First-principles data

Crystal, Space group, Theory, Remark, ΔHf [eV per atom]
Sb2 Te5, #43, HSE06 hybrid DFT, -, -0.03
Al4 Ru2 Sc3 Ti3, #139, vdW-DF-cx, doubtful: it includes the strain energy of another functional's geometry, -0.48
Li2CoSnS4, I-42m, HSE06 hybrid DFT, -, -1.00
PdNi2Tl, P4/mmm, rMS-RPBEl, -, 0.10
ordered Ga1.5Al0.5PBi, #156, PET-MAD-S 1.6 (machine-learned potential), -, -0.17
Ga1 Hg2 K1 Te4, #121, DFT (PBEsol), -, -0.32
Cu1 Mg4 Rh1, #97, optB88-vdW, doubtful: it includes the strain energy of another functional's geometry, -0.32
Cs2HgSe, Fm-3m, PET-MAD-S 1.6 (machine-learned potential), -, -0.91
Ag1 Au1 Mg1 Y1, #216, HSE06 hybrid DFT, -, -0.56
La2PtPdP2, P-6m2, HSE06 hybrid DFT, doubtful: it includes the strain energy of another functional's geometry, -1.56
As1 P1 S4 Sc6, #12, SOGGA11, -, -1.89
Cu1 N2 Ta1, #166, SevenNet-0 (machine-learned potential), -, -0.33